{"compound": "Y2Mn2CSi2", "space_group": "C2/m", "system": "no spin", "method": "PBEsol", "cell length a [Å]": 10.50, "lattice parameter b [Å]": 3.836, "unit-cell parameter c [Å]": 6.765, "mass density [g/cm3]": 5.540, "mean nearest-neighbour distance [Å]": 2.157}
{"compound": "Ta3WAs4", "space_group": "Cc", "method": "r2SCAN", "cell length a [Å]": 7.031, "lattice parameter b [Å]": 12.40, "unit-cell parameter c [Å]": 7.309, "mass density [g/cm3]": 12.20, "mean nearest-neighbour distance [Å]": 2.559, "angle β between the conventional lattice vectors a and c [degrees]": 118.7}
{"compound": "ordered LiIn0.5Al0.5Se0.75S1.25", "space_group": "P1", "system": "+1% biaxial strain in the (100) plane", "method": "PBEsol", "cell length a [Å]": 6.714, "lattice parameter b [Å]": 6.832, "unit-cell parameter c [Å]": 8.179, "mass density [g/cm3]": 3.276, "mean nearest-neighbour distance [Å]": 2.361, "shortest Al–neighbor distance in the first coordination shell [Å]": 2.260}
{"compound": "AgInTe2", "space_group": "P3m1", "system": "-1.6% biaxial strain in the (0001) plane", "experimental value": "unstrained AgInTe2 (chalcopyrite, I-42d): density 6.12 g/cm³ (X-ray)", "method": "PBEsol", "cell length a [Å]": 4.486, "unit-cell parameter c [Å]": 7.482, "mass density [g/cm3]": 6.087, "mean nearest-neighbour distance [Å]": 2.721, "shortest Te–neighbor distance in the first coordination shell [Å]": 2.675, "maximum distance from Te to its first-shell neighbors [Å]": 2.888}
{"compound": "ordered ZnS0.5Se0.25Te0.25", "space_group": "Pm", "method": "HSE06", "cell length a [Å]": 6.581, "lattice parameter b [Å]": 4.012, "unit-cell parameter c [Å]": 6.943, "mass density [g/cm3]": 4.821, "mean nearest-neighbour distance [Å]": 2.402, "angle β between the conventional lattice vectors a and c [degrees]": 90.01}
{"compound": "ordered TiVS0.5Se3.5", "space_group": "P3m1", "method": "r2SCAN+D3(BJ)", "cell length a [Å]": 3.388, "unit-cell parameter c [Å]": 25.25, "mass density [g/cm3]": 5.175, "mean nearest-neighbour distance [Å]": 2.507}
{"compound": "Mn2FePtPd2", "space_group": "P4mm", "system": "+1.5% uniaxial strain along [110]", "method": "r2SCAN", "remark": "not the ground state", "cell length a [Å]": 2.885, "unit-cell parameter c [Å]": 10.59, "mass density [g/cm3]": 10.81, "mean nearest-neighbour distance [Å]": 2.668, "shortest Fe–neighbor distance in the first coordination shell [Å]": 2.639, "maximum distance from Fe to its first-shell neighbors [Å]": 2.885}
{"compound": "Cu2CdGeTe4", "space_group": "Fmm2", "experimental value": "Cu2CdGeTe4 (stannite, I-42m): density 6.12 g/cm³ (300 K, X-ray)", "method": "r2SCAN", "cell length a [Å]": 8.742, "lattice parameter b [Å]": 8.746, "unit-cell parameter c [Å]": 12.00, "mass density [g/cm3]": 5.955, "mean nearest-neighbour distance [Å]": 2.614}
{"compound": "IrSnTe4", "space_group": "P2/m", "method": "r2SCAN+D3(BJ)", "cell length a [Å]": 5.521, "lattice parameter b [Å]": 4.078, "unit-cell parameter c [Å]": 7.247, "mass density [g/cm3]": 8.363, "mean nearest-neighbour distance [Å]": 2.712, "angle β between the conventional lattice vectors a and c [degrees]": 91.77}
{"compound": "Pt2Ni3Pb4", "space_group": "P3m1", "system": "at 9 GPa", "method": "r2SCAN", "cell length a [Å]": 4.223, "unit-cell parameter c [Å]": 10.36, "mass density [g/cm3]": 14.48, "mean nearest-neighbour distance [Å]": 2.585, "shortest Ni–neighbor distance in the first coordination shell [Å]": 2.449, "maximum distance from Ni to its first-shell neighbors [Å]": 2.788}
{"compound": "Ba2AgAuIn", "space_group": "Imm2", "system": "+1.2% uniaxial strain along [010]", "method": "r2SCAN", "cell length a [Å]": 4.817, "lattice parameter b [Å]": 10.04, "unit-cell parameter c [Å]": 6.458, "mass density [g/cm3]": 7.380, "mean nearest-neighbour distance [Å]": 3.153, "shortest Ag–neighbor distance in the first coordination shell [Å]": 2.940}
{"compound": "C34H42N6NiS4", "space_group": "P-1", "system": "at 2 GPa", "method": "r2SCAN+D3(BJ)", "cell length a [Å]": 6.355, "mass density [g/cm3]": 1.576, "mean nearest-neighbour distance [Å]": 1.162, "shortest Ni–neighbor distance in the first coordination shell [Å]": 2.126, "maximum distance from Ni to its first-shell neighbors [Å]": 2.148, "relative volume change [%]": -13.01}
{"compound": "Cu4SiGeTe6", "space_group": "Cm", "system": "-0.8% biaxial strain in the (100) plane", "method": "r2SCAN", "cell length a [Å]": 7.313, "lattice parameter b [Å]": 12.48, "unit-cell parameter c [Å]": 7.229, "mass density [g/cm3]": 5.931, "mean nearest-neighbour distance [Å]": 2.540, "shortest Ge–neighbor distance in the first coordination shell [Å]": 2.594}
{"compound": "Ta5Mn4Fe", "space_group": "P4/mmm", "method": "r2SCAN", "cell length a [Å]": 3.049, "unit-cell parameter c [Å]": 15.21, "mass density [g/cm3]": 13.86, "mean nearest-neighbour distance [Å]": 2.635}
{"compound": "Na2PbI4", "space_group": "Imma", "method": "PBEsol", "cell length a [Å]": 9.091, "lattice parameter b [Å]": 12.55, "unit-cell parameter c [Å]": 9.121, "mass density [g/cm3]": 4.854, "mean nearest-neighbour distance [Å]": 3.150}
{"compound": "P3Cl14Br", "space_group": "I4/m", "system": "-1% uniaxial strain along [110]", "method": "HSE06", "cell length a [Å]": 8.999, "unit-cell parameter c [Å]": 12.64, "mass density [g/cm3]": 2.170, "mean nearest-neighbour distance [Å]": 2.110, "shortest P–neighbor distance in the first coordination shell [Å]": 1.943, "maximum distance from P to its first-shell neighbors [Å]": 2.143}
{"compound": "CrPd5Te", "space_group": "P4/mmm", "method": "r2SCAN", "cell length a [Å]": 3.977, "unit-cell parameter c [Å]": 7.483, "mass density [g/cm3]": 9.984, "mean nearest-neighbour distance [Å]": 2.710, "shortest Te–neighbor distance in the first coordination shell [Å]": 2.683, "maximum distance from Te to its first-shell neighbors [Å]": 2.683}
{"compound": "Cd2InSbO6", "space_group": "R3", "system": "+1.5% uniaxial strain along [0001]", "experimental value": "unstrained Cd2InSbO6 (rhombohedral Mg3TeO6 type, R-3): density 7.01 g/cm³ (X-ray density)", "method": "HSE06", "cell length a [Å]": 5.525, "unit-cell parameter c [Å]": 14.37, "mass density [g/cm3]": 7.308, "mean nearest-neighbour distance [Å]": 2.055, "shortest Sb–neighbor distance in the first coordination shell [Å]": 1.984, "maximum distance from Sb to its first-shell neighbors [Å]": 2.013}
{"compound": "Ni3Cu2Zn3", "space_group": "Immm", "method": "r2SCAN", "cell length a [Å]": 2.773, "lattice parameter b [Å]": 4.079, "unit-cell parameter c [Å]": 16.43, "mass density [g/cm3]": 8.922, "mean nearest-neighbour distance [Å]": 2.459}
{"compound": "Mn3Co2Ni7", "space_group": "Pmmm", "method": "PBEsol", "cell length a [Å]": 3.466, "lattice parameter b [Å]": 3.505, "unit-cell parameter c [Å]": 10.52, "mass density [g/cm3]": 9.018, "mean nearest-neighbour distance [Å]": 2.459, "shortest Co–neighbor distance in the first coordination shell [Å]": 2.450}
{"compound": "PdGe2", "space_group": "Cmce", "system": "+4.5% uniaxial strain along [001]", "method": "r2SCAN", "cell length a [Å]": 11.45, "lattice parameter b [Å]": 5.916, "unit-cell parameter c [Å]": 6.251, "mass density [g/cm3]": 7.894, "mean nearest-neighbour distance [Å]": 2.598, "shortest Ge–neighbor distance in the first coordination shell [Å]": 2.585}
{"compound": "AgS2TaO7", "space_group": "Cmcm", "system": "-1.6% biaxial strain in the (100) plane", "method": "r2SCAN+D3(BJ)", "cell length a [Å]": 11.01, "lattice parameter b [Å]": 7.573, "unit-cell parameter c [Å]": 7.052, "mass density [g/cm3]": 5.251, "mean nearest-neighbour distance [Å]": 1.684, "shortest O–neighbor distance in the first coordination shell [Å]": 1.489}
{"compound": "Cs2VI5Br", "space_group": "I4mm", "method": "r2SCAN", "cell length a [Å]": 8.364, "unit-cell parameter c [Å]": 10.83, "mass density [g/cm3]": 4.520, "mean nearest-neighbour distance [Å]": 2.960}
{"compound": "InGaAl4P2As4", "space_group": "C2/m", "method": "r2SCAN", "cell length a [Å]": 6.384, "lattice parameter b [Å]": 11.47, "unit-cell parameter c [Å]": 6.405, "mass density [g/cm3]": 4.931, "mean nearest-neighbour distance [Å]": 2.580, "angle β between the conventional lattice vectors a and c [degrees]": 110.1}
{"compound": "Cs2PbHgCl6", "space_group": "Fm-3m", "system": "-1.2% uniaxial strain along [111]", "method": "HSE06", "cell length a [Å]": 11.02, "mass density [g/cm3]": 4.405, "mean nearest-neighbour distance [Å]": 2.925, "shortest Cl–neighbor distance in the first coordination shell [Å]": 2.671, "maximum distance from Cl to its first-shell neighbors [Å]": 2.837, "strain averaged over the two transverse directions [%]": 0.435}
{"compound": "Mg2In4AlZnSn4", "space_group": "I222", "method": "r2SCAN", "cell length a [Å]": 6.483, "lattice parameter b [Å]": 6.492, "unit-cell parameter c [Å]": 14.15, "mass density [g/cm3]": 5.994, "mean nearest-neighbour distance [Å]": 2.923, "shortest In–neighbor distance in the first coordination shell [Å]": 2.986}
{"compound": "ordered In0.75Ga0.25Sb0.25As0.75", "space_group": "R3m", "system": "at 4 GPa", "method": "r2SCAN", "cell length a [Å]": 4.239, "unit-cell parameter c [Å]": 41.48, "mass density [g/cm3]": 5.870, "mean nearest-neighbour distance [Å]": 2.548, "mean distance d_avg of the 4 nearest atoms from the Sb site [Å]": 2.641}
{"compound": "In6P4SbAs", "space_group": "C222", "method": "r2SCAN", "cell length a [Å]": 6.048, "lattice parameter b [Å]": 18.13, "unit-cell parameter c [Å]": 6.048, "mass density [g/cm3]": 5.055, "mean nearest-neighbour distance [Å]": 2.597}
{"compound": "HfO3", "space_group": "Cmcm", "method": "r2SCAN+D3(BJ)", "cell length a [Å]": 3.995, "lattice parameter b [Å]": 14.40, "unit-cell parameter c [Å]": 3.208, "mass density [g/cm3]": 8.154, "mean nearest-neighbour distance [Å]": 1.823, "shortest O–neighbor distance in the first coordination shell [Å]": 1.505}
{"compound": "Pt2Au3", "space_group": "R-3m", "system": "at 8 GPa", "method": "r2SCAN", "cell length a [Å]": 2.812, "unit-cell parameter c [Å]": 34.99, "mass density [g/cm3]": 20.41, "mean nearest-neighbour distance [Å]": 2.812, "shortest Au–neighbor distance in the first coordination shell [Å]": 2.812, "maximum distance from Au to its first-shell neighbors [Å]": 2.880}
{"compound": "Sr2CdGeN", "space_group": "P2_1/m", "system": "-2% biaxial strain in the (001) plane", "method": "r2SCAN", "cell length a [Å]": 7.439, "lattice parameter b [Å]": 3.761, "unit-cell parameter c [Å]": 9.122, "mass density [g/cm3]": 5.103, "mean nearest-neighbour distance [Å]": 2.416, "shortest Cd–neighbor distance in the first coordination shell [Å]": 2.162}
{"compound": "In7P2As3Sb2", "space_group": "R3m", "system": "+0.5% uniaxial strain along [0001]", "method": "r2SCAN", "cell length a [Å]": 4.363, "unit-cell parameter c [Å]": 75.48, "mass density [g/cm3]": 5.341, "mean nearest-neighbour distance [Å]": 2.640, "shortest Sb–neighbor distance in the first coordination shell [Å]": 2.757, "maximum distance from Sb to its first-shell neighbors [Å]": 2.841}